At the DFT-PBEsol level, substitutional Co on the W sublattice at the (211) twin boundary in C11b WSi₂ (Γ = 1/0.85 atoms/nm²) (remark: not checked against measurements) shows a lowest segregation energy, referenced to a substitutional site in bulk WSi₂ (negative values favour segregation) of -0.96 eV.

According to DFT-r2SCAN, Ru-on-W substitution at the tetragonal-WSi₂(110)/3C-SiC(111) coincidence interface, Si-terminated on the SiC side (one impurity atom per 0.71 nm², near-coincidence match of 4:9 surface cells, in-plane rotation 0.2°, misfit accommodated by straining SiC -1.7% and -2.5%) (remark: not checked against measurements; an idealized interface, with no sites tried inside the SiC) has a lowest segregation energy, referenced to a substitutional site in bulk WSi₂ (negative values favour segregation) of -2.21 eV.

According to DFT-r2SCAN, Mo substituting for W at the coincidence interface of tetragonal WSi2(110) with Ti-terminated TiN(111) (substituting on the most open W site, one solute atom per 0.71 nm², matched at 4:9 surface cells, rotated by 0.2°, TiN strained by 1.2% and 0.4%) (remark: not checked against measurements; an idealized interface, with no sites tried inside the TiN) has a ΔE_seg from a substitutional site in bulk WSi₂ (negative = attractive) of -0.07 eV.

According to DFT-r2SCAN, Ru-for-W substitution at the CSL interface of tetragonal WSi₂(110) and WC-type TaN(0001) (Ta-terminated) (substituting at the most open W lattice site, areal density one solute per 0.71 nm², 4:9 cell matching, rotation angle 0.2°, TaN in-plane strains of 3.1% and 2.3%) (remark: not checked against measurements; an idealized interface, with no sites tried inside the TaN) has a ΔE_seg from a substitutional site in bulk WSi₂ (negative = attractive) of -1.65 eV.